DFT results

When CsB₂C₆ [Amm2] (-0.8% uniaxial strain along [010]) is calculated with DFT-LDA (remark: doubtful: the k-mesh, or the interpolation on it, may be too coarse), the mean density of states in a window of roughly ±0.2 eV centred on EF is 0.223 states/eV per atom. We ran AM05 on orthorhombic RuB₂ (+2% uniaxial strain along [001]) and found that its mean density of states in a window of roughly ±0.2 eV centred on EF is 0.218 states/eV per atom. We ran GGA-PBE on AlSrP [P4/nmm] and found that its mean density of states in a window of roughly ±0.2 eV centred on EF is 0.212 states/eV per atom. When Ga₂CaH₂ [P3̄m1] is calculated with LAK, the mean density of states in a window of roughly ±0.2 eV centred on EF is 0.043 states/eV per atom. When WZrC [Ima2] is calculated with RPBE, the mean density of states in a window of roughly ±0.2 eV centred on EF is 0.493 states/eV per atom. When Zr₂Hf₃C₂N₃ [Cm] (+3% biaxial strain in the (100) plane) is calculated with DFT-LDA, the mean density of states in a window of roughly ±0.2 eV centred on EF is 0.265 states/eV per atom. When SnP [I4mm] (-3% biaxial strain in the (001) plane) is calculated with r2SCAN meta-GGA, the mean density of states in a window of roughly ±0.2 eV centred on EF is 0.221 states/eV per atom and the average Fermi velocity is 14.51 10⁵ m/s. When Al₂CoIr [P4/mmm] (-1% uniaxial strain along [110]) is calculated with GGA-PBEsol, the mean density of states in a window of roughly ±0.2 eV centred on EF is 0.323 states/eV per atom, the average Fermi velocity is 3.818 10⁵ m/s, the degree of spin polarisation around EF is 14.85 %, the highest spin moment of any atom is 0.221 Bohr magnetons, the E_strain is 1.406 meV atom⁻¹ and the tension-positive uniaxial stress is -3.431 GPa. We ran GGA-PBEsol on PtFe [Pm3̄m] (remark: not the ground state) and found that its mean density of states in a window of roughly ±0.2 eV centred on EF is 1.402 states/eV per atom, its average Fermi velocity is 3.051 10⁵ m/s, its degree of spin polarisation around EF is -82.31 % and its highest spin moment of any atom is 3.022 Bohr magnetons. When PtFe (CuAuI type, P4/mmm) is measured, the ordered moment is 2.8 μB (for Fe, 300 K, atomically ordered). When Au4SbAs [P4mm] is calculated with PBE+D3(BJ), the mean density of states in a window of roughly ±0.2 eV centred on EF is 0.430 states/eV per atom. We ran DFT-LDA on CoFe₂YH₆ [Amm2] (on the lattice of YV2CoH6) and found that its mean density of states in a window of roughly ±0.2 eV centred on EF is 0.629 states/eV per atom, its degree of spin polarisation around EF is -47.59 % and its highest spin moment of any atom is 2.194 Bohr magnetons. We ran GGA-PBEsol on LaB6 [Pm-3m] (at 7.5 GPa) and found that its mean density of states in a window of roughly ±0.2 eV centred on EF is 0.119 states/eV per atom. We ran GGA-PBEsol on Ni₂GeSi [P2₁/m] (-2.4% biaxial strain in the (001) plane) and found that its mean density of states in a window of roughly ±0.2 eV centred on EF is 0.311 states/eV per atom, its E_strain is 13.69 meV atom⁻¹ and its mean in-plane stress (negative in compression) is -7.202 GPa. When Ag3Au2InSn2 [Pm] (-2.4% uniaxial strain along [001]) is calculated with WC, the mean density of states in a window of roughly ±0.2 eV centred on EF is 0.306 states/eV per atom. When NiCo₂Fe [C2/m] is calculated with GGA-PBE, the mean density of states in a window of roughly ±0.2 eV centred on EF is 1.057 states/eV per atom, the average Fermi velocity is 2.700 10⁵ m/s, the degree of spin polarisation around EF is -70.27 % and the highest spin moment of any atom is 2.612 Bohr magnetons. When SnInCu₂Au₂ [I4mm] is calculated with GGA-PBE, the mean density of states in a window of roughly ±0.2 eV centred on EF is 0.307 states/eV per atom. We ran r2SCAN+D3(BJ) on In₂AgAu₂ [P3m1] (+4.5% biaxial strain in the (0001) plane, other dimensions held) (remark: doubtful) and found that its mean density of states in a window of roughly ±0.2 eV centred on EF is 0.343 states/eV per atom. We ran GGA-PBEsol on WMoN2 [P3m1] (+3.6% uniaxial strain along [11-20]) and found that its mean density of states in a window of roughly ±0.2 eV centred on EF is 0.353 states/eV per atom, its E_strain is 20.00 meV atom⁻¹ and its tension-positive uniaxial stress is 17.46 GPa. We ran vdW-DF-cx on rock-salt HfC (+1.12% shear strain between [001] and [110]) and found that its mean density of states in a window of roughly ±0.2 eV centred on EF is 0.142 states/eV per atom, its E_strain is 0.836 meV atom⁻¹ and its τ_shear is 1.956 GPa. When NbTaN₂ [P3̄m1] is calculated with DFT-LDA, the mean density of states in a window of roughly ±0.2 eV centred on EF is 0.495 states/eV per atom. We ran DFT-LDA on GaAlNSb [P3m1] and found that its mean density of states in a window of roughly ±0.2 eV centred on EF is 0.374 states/eV per atom. We ran LAK on SnGe6Si [Cm] (+1.5% biaxial strain in the (001) plane) and found that its mean density of states in a window of roughly ±0.2 eV centred on EF is 0.007 states/eV per atom. We ran GGA-PBE on Ni₂CrMo [P4/mmm] (+1.2% biaxial strain in the (001) plane) (remark: doubtful) and found that its mean density of states in a window of roughly ±0.2 eV centred on EF is 1.205 states/eV per atom, its average Fermi velocity is 2.949 10⁵ m/s, its E_strain is 3.552 meV atom⁻¹ and its mean in-plane stress (negative in compression) is 3.870 GPa. When MoTi₂HfN₄ [P3m1] (at 4.5 GPa) is calculated with GGA-PBEsol, the mean density of states in a window of roughly ±0.2 eV centred on EF is 0.553 states/eV per atom.